DFT results

When the Co-doped (112̄4)[11̄00] symmetric tilt GB in hcp Ru (on the Ru site under the strongest compression, 1 solute/0.65 nm²) is calculated with r2SCAN (remark: this method missed its lab check), the energy change on moving the solute from a substitutional site in bulk Ru to the segregation site is -0.18 eV.